Q: What does r2SCAN meta-GGA give for Sc₆RuBi₂ (P6̄2m)?
A: The D_calc is 6.28 g/cc, the decomposition energy (negative if stable) is 3 meV per atom, the cohesive energy is 4.50 eV/atom and the Fermi-level density of states is 0.70 per eV per atom.

Task: estimate the HSE06 hybrid DFT result for NdSbO4 (C2/c).
Answer: D_calc 6.86 g/cc and decomposition energy (negative if stable) 40 meV per atom

Task: estimate the r2SCAN meta-GGA result for La₂IrCu₃ (R3̄m).
Answer: D_calc 10.04 g/cc, decomposition energy (negative if stable) 106 meV per atom, cohesive energy 4.72 eV/atom and Fermi-level density of states 0.66 per eV per atom

Task: estimate the r2SCAN meta-GGA result for LaY₂Ir (Pnma).
Answer: D_calc 7.35 g/cc, decomposition energy (negative if stable) 13 meV per atom, cohesive energy 5.40 eV/atom and Fermi-level density of states 0.81 per eV per atom